Computed values

an adatom of Y on free-standing monolayer 1T-SnS2 was studied in r2SCAN+rVV10 (remark: depends on the cell's size; not checked against measurements), where its binding energy of the free neutral atom to the sheet (positive if bound) equals 6.05 eV.
isolated O adatom on an unsupported InSe monolayer was studied in rev-vdW-DF2 (remark: the same atoms are lower as another defect; not checked against measurements), where its binding energy of the free neutral atom to the sheet (positive if bound) equals 3.27 eV.
a single-atom Se adsorbate on the S face of unsupported Janus 2H MoSSe monolayer was studied in hybrid DFT (HSE06) (remark: not checked against measurements), where its binding energy of the free neutral atom to the sheet (positive if bound) equals 1.14 eV.
Within r2SCAN+rVV10, Ga_i (within the layer) in free-standing single-layer GaS (remark: the same atoms are lower as another defect; not checked against measurements) is found to have a binding energy of the free neutral atom to the sheet (positive if bound) of -0.47 eV.
an adatom of Au on free-standing monolayer WS2 (2H) under 2% biaxial compression was studied in hybrid DFT (HSE06) (remark: not checked against measurements), where its binding energy of the free neutral atom to the sheet (positive if bound) equals 0.37 eV.
freestanding 1T-PtS2 monolayer with one Sb adatom was studied in rev-vdW-DF2 (remark: not checked against measurements), where its binding energy of the free neutral atom to the sheet (positive if bound) equals 1.33 eV.
an adatom of H on free-standing monolayer WSe2 (2H) under 2% biaxial tension was studied in r2SCAN+rVV10 (remark: the same atoms are lower as another defect; not checked against measurements), where its binding energy of the free neutral atom to the sheet (positive if bound) equals 0.41 eV.
Within rev-vdW-DF2, interstitial Ti inside the layer in free-standing monolayer 2H-MoTe2 (remark: not checked against measurements) is found to have a binding energy of the free neutral atom to the sheet (positive if bound) of 4.82 eV.
Within hybrid DFT (HSE06), an adatom of Pd on free-standing monolayer 2H-MoS2 (remark: not checked against measurements) is found to have a binding energy of the free neutral atom to the sheet (positive if bound) of 1.62 eV.
Within rev-vdW-DF2, an adatom of Al on free-standing monolayer phosphorene (remark: not checked against measurements) is found to have a binding energy of the free neutral atom to the sheet (positive if bound) of 1.99 eV.
Within r2SCAN+rVV10, Li interstitial inside the layer of free-standing monolayer 2H-MoSe2 (remark: the same atoms are lower as another defect; not checked against measurements) is found to have a binding energy of the free neutral atom to the sheet (positive if bound) of -1.10 eV.
isolated In adatom on an unsupported hBN monolayer was studied in rev-vdW-DF2 (remark: not checked against measurements), where its binding energy of the free neutral atom to the sheet (positive if bound) equals 0.29 eV.
an adatom of F on free-standing monolayer 1T-SnSe2 was studied in r2SCAN+rVV10 (remark: the same atoms are lower as another defect; not checked against measurements), where its binding energy of the free neutral atom to the sheet (positive if bound) equals 2.08 eV.
freestanding 1T-ZrSe2 monolayer with one Cl adatom was studied in r2SCAN+rVV10 (remark: depends on the cell's size; not checked against measurements), where its binding energy of the free neutral atom to the sheet (positive if bound) equals 1.44 eV.
freestanding 1T-ZrS2 monolayer with one Ni adatom was studied in hybrid DFT (HSE06) (remark: not checked against measurements), where its binding energy of the free neutral atom to the sheet (positive if bound) equals 3.17 eV.
Within r2SCAN+rVV10, an adatom of In on free-standing monolayer 1T-HfS2 (remark: depends on the cell's size; not checked against measurements) is found to have a binding energy of the free neutral atom to the sheet (positive if bound) of 2.27 eV.